Simulation summary

At the r2SCAN+rVV10 level, wurtzite-structure AlN with 16.7% of its cation sites occupied by In ((0001) film at +1% biaxial strain, one quasi-random Al40In8N48 cell, uniform polarization reversal through the layered hexagonal structure) shows a volume per cation site (TS) of 20.36 Å^3, a transition-state c/a ratio of 1.430 and a computed energy gap (at the transition state) of 2.9 eV. At the r2SCAN+rVV10 level, layered hexagonal Ga$_{0.75}$Sc$_{0.25}$N doped with 16.7 cat% Gd, held flat (stress-free, one quasi-random Ga28Sc12Gd8N48 cell) shows an average volume per cation of 25.35 Å^3 and a c-to-a ratio of 1.324.